DFT results

compound	space group	system	theory	remark	E_form [eV per atom]
CoO₆Sr₂V	#225	-	WC	-	-2.38
AgAl₃Cu	#107	-	HSE06	doubtful: it includes the strain energy of another functional's geometry	-0.04
V7Ge	I4/mmm	-	TM	doubtful: it includes the strain energy of another functional's geometry	-0.17
As₈Cd₄Ge₃Sn	#5	-	MS2	doubtful: it includes the strain energy of another functional's geometry	-0.07
Ta₃W₈Zr	#156	-	r2SCAN	-	0.04
InMg₂Rh	#63	-	r2SCAN	-	-0.38
In8Te2Se3S3	Cm	sheet, 1 layer	r2SCAN+D3(BJ)	-	-0.57
HfMg₂N₆Zr₃	#12	-	r2SCAN	-	-1.79